Q: What does r2SCAN meta-GGA give for yttrium at the Σ5 (210)[001] symmetric tilt grain boundary in bcc molybdenum (0.89 nm² per solute atom) (remark: this method missed its lab check)?
A: The impurity segregation energy from substitutional solution in bulk molybdenum, energetically most favourable site (negative if bound) is -1.54 eV.

Task: estimate the PBEsol ΔSCF on r²SCAN+rVV10 geometries result for a C atom (bonded to H and 2 C; one of 4 alike) of intact adsorbed benzotriazole on amorphous HfO₂ with 6.7 OH groups/nm² (surface coverage 0.84 nm⁻²) (remark: not checked against measurements; one small patch, and a learned potential made the glass).
Answer: core-level C 1s binding-energy shift (relative to C bonded to H and 2 C in gaseous benzotriazole, a mean over 4 such atoms) -0.87 eV

Task: estimate the r²SCAN+rVV10 result for sphalerite-type GaN with Li and Zr occupying 8.33% and 16.7% of the cation sublattice, respectively (relaxed lattice parameters and positions (zero stress), one Ga₃₆Zr₈Li₄N₄₈ SQS, no configurational averaging).
Answer: average effective coordination number of N 3.9 and average bond distance of N to its bonded neighbors 1.976 Å

Task: estimate the r2SCAN meta-GGA result for an In atom (bonded to 5 O at 2.09 to 2.18 Å) in amorphous ternary oxide containing indium and zinc in a mole ratio of 5 to 1 (sample 3, generated by quenching, no defect introduced) (remark: such values missed their lab check, which had only other elements; a learned potential made the glass).
Answer: ¹¹⁵In nuclear quadrupole coupling constant (C_Q) 211 MHz and EFG asymmetry parameter η 0.58

Q: What does r2SCAN meta-GGA give for an In atom (bonded to 5 O at 2.08 to 2.23 Å) in amorphous In-Zn oxide (In:Zn = 1:1) (defect-free, quenched sample 5) (remark: such values missed their lab check, which had only other elements; a learned potential made the glass; the sign means little, as η is near 1)?
A: The ¹¹⁵In nuclear quadrupole coupling constant (C_Q) is 93 MHz and the EFG asymmetry parameter η is 0.96.

Q: What does ωB97M-V/C-PCM//B3LYP-D4 give for the cleavage of the Si-C bond of Si(OH)₃-CF₃ by water in aqueous solution, with Si(OH)₃-CF₃ as a cluster model of a low-k film as made or after a plasma (associative mechanism in pure water, 3 extra explicit H2O, alternative to the lowest-energy path found) (remark: this method missed its lab check)?
A: The overall free-energy barrier ΔG‡ (25 °C, largest climb from the reactants or any earlier minimum) is 102.0 kJ/mol.

Q: What does r2SCAN meta-GGA give for the Zn–Zr complex (Zn(Al)–Zr(Al)) in wurtzite aluminium nitride (charge-state-specific ground-state geometry) (remark: not checked against measurements)?
A: The lowest principal value of the force dipole tensor at defect charge q = -1, Fermi level at the top of the valence band (positive when it dilates the crystal) is 4.8 eV, the elastic dipole tensor, middle principal component, q = -1, E_F at VBM, positive if the defect expands the lattice is 23.8 eV and the highest elastic dipole principal value for the defect with charge -1, Fermi level at the top of the valence band (expansion positive) is 25.6 eV.

Task: estimate the transition-state theory with Eckart tunneling on ωB97M-V//ωB97X-D3(BJ) result for the gas-phase protolysis Al(CH3)2(OH) + H2O → Al(CH3)(OH)2 + CH4 (remark: this method missed its lab check on rates; overstated, as the saddle lies below the reactants).
Answer: log₁₀[k_∞(100 °C)/(cm³ molec⁻¹ s⁻¹)] -13.2, log₁₀[k_∞(200 °C)/(cm³ molec⁻¹ s⁻¹)] -13.2, log₁₀[k_∞(300 °C)/(cm³ molec⁻¹ s⁻¹)] -13.2 and log₁₀[k_∞(400 °C)/(cm³ molec⁻¹ s⁻¹)] -13.2